DFT results

zinc-blende GaP (F-43m), S on P's site next to a vacancy of Ga, charge -1, spin 1/2, about Cs symmetry, nucleus: P with 4 Ga at 2.36 to 2.38 Å, 3.97 Å from the atom with the most spin, mean of 2 alike | HSE06 (remark: the isotropic part lacks core polarization) | principal ³¹P hyperfine value (smallest in size): 5.19 MHz | principal ³¹P hyperfine value (middle in size): 5.42 MHz | principal ³¹P hyperfine value (largest in size): 30.5 MHz